Calculated properties

Crystal  Space group  Case  observed  Theory  Enthalpy of formation [eV/atom]
Zn3BaO4  R-3m, no. 166  -  -  r2SCAN+rVV10  -1.9
VSbO5  P41212, no. 92  -  -  r²SCAN  -2.0
MoNi16Si7O32  P-43m, no. 215  -  -  r2SCAN+U  -2.0
Ag5Cu  Cmmm, no. 65  -  -  r²SCAN  0.1
NbAlK2O5  Ima2, no. 46  spin-restricted  -  r²SCAN  -2.7
gallium(III) molybdate  Pbcn, no. 60  -  -  r2SCAN+U  -2.0
Ti14Sr17O45  Amm2, no. 38  -  -  r2SCAN+U  -3.4
La2SrGeTe2  P-3m1, no. 164  -  -  r2SCAN+rVV10  -1.7
Hf2ThO6  Pbcn, no. 60  -  -  HSE06  -3.7
Cu2Sc2O5  Pna21  -  -  HSE06  -2.4
BeSiAs2  Pna21, no. 33  -  -  HSE06  -0.3
Zr3PbO2  P63/mmc, no. 194  -  -  r²SCAN  -1.7
NiTbB  P4/nmm, no. 129  -  -  r²SCAN  -0.5
Heusler InTiCu2  -  -  -  r²SCAN  -0.2
Lu2NaSe3  P63/mmc, no. 194  -  -  r²SCAN  -1.9
Pb2TeO5  C2/c, no. 15  -  -  r2SCAN+rVV10  -1.3
OsAsS  P21  -  -  r²SCAN  -0.3
Ba9Sb2Te6  P-31m, no. 162  -  -  r2SCAN+rVV10  -1.8
orthorhombic iron ditelluride  -  -  formation enthalpy -17.2 kcal/mol (298 K)  r²SCAN  -0.1
PtAgO3  R-3, no. 148  -  -  r²SCAN  -0.4
Bi2Ba5S2  Cmc21, no. 36  -  -  r2SCAN+rVV10  -1.7
Zr3N4  Pnma  -  -  r²SCAN  -1.7
AlNiCu2S4  Pc, no. 7  -  -  r²SCAN  -0.6
NaTaW2MoO12  C2/c  -  -  HSE06  -2.2